Simulation summary

Al3InNP3 (space group Cm) was studied in r2SCAN, where its highest Gamma-point phonon wavenumber of the calculated cell equals 685.0 cm-1 and its mixing enthalpy with respect to Cm In₄NP₃ and Cm Al₄NP₃ equals -35.81 meV/atom.

Within r2SCAN, Ag2 Cu3 Ge1 (space group R3̄m) is found to have an average DOS within approximately ±0.2 eV of the Fermi level of 0.298 states/eV per atom, an isotropically averaged Drude plasma energy of 6.426 eV, an intraband plasma frequency ω_p (E ∥ ab) of 5.874 eV, an intraband plasma energy for polarisation parallel to the c axis of 7.408 eV, a direction-averaged resistivity scaling figure of merit (ρ_0λ) of 10.66 10⁻¹⁶ Ω m² and a product of resistivity and electron mean free path in the ab plane of 12.88 10⁻¹⁶ Ω m².

Within PBEsol, ZrPtPd2 (space group P4/mmm) is found to have a Debye temperature Θ_D from the average sound velocity of 361.6 K.

Within PBEsol, antiperovskite Sc₃AlN is found to have an average DOS within approximately ±0.2 eV of the Fermi level of 0.460 states/eV per atom, a VRH shear modulus G of 91.78 GPa, an E_VRH of 218.2 GPa, a c11 of 244.7 GPa, a c12 of 52.93 GPa and a c44 of 89.16 GPa. When Sc3AlN (Pm-3m) is measured, the Young's modulus is 249 GPa (cubic).